Within DFT-r2SCAN, TiO2 (Fd-3m) (remark: doubtful: it includes the strain energy of another functional's geometry) is found to have a ΔE (vs. P3121 phase) of -2.65 meV per atom.
stishovite (SiO2) (P42/mnm) was studied in non-SCC DFTB (tight binding), where its ΔE (vs. P3121 phase) equals 164.2 meV per atom.
Te (C2/m) was studied in DFT (LDA) (remark: doubtful: it includes the strain energy of another functional's geometry), where its ΔE (vs. P3121 phase) equals 19.29 meV per atom.
BeF2 (Fm-3m) was studied in DFT-PBE (remark: doubtful: it includes the strain energy of another functional's geometry), where its ΔE (vs. P3121 phase) equals 922.9 meV per atom.